Simulation summary

Within DD-r²SCANH, Bi2Sb2SSeTe4 [#8] (-2% uniaxial deformation along [001]) is found to have a theoretical smallest valence-to-conduction band gap at the same k-point of 0.719 eV.
ScGaAl2N4 [#10] was studied in hybrid DFT (HSE06), where its theoretical smallest valence-to-conduction band gap at the same k-point equals 3.136 eV.
Ba2H2BrCl3 [#6] was studied in N12, where its E_f equals -1.80 eV atom⁻¹.
Within SG4, Ta2GeSi3 [#5] is found to have a DOS near EF (about ±0.2 eV) of 0.284 states/eV per atom.